{"formula": "film of rhombohedral NiS(02-21) on tetragonal AgAlTe2(101)", "xc": "r2SCAN+rVV10 with HSE06 band edges", "remark": "this method failed a lab check: a barrier's change between two metals on one substrate", "Schottky barrier height for electrons [eV]": 1.46, "Schottky barrier height for holes [eV]": 0.502}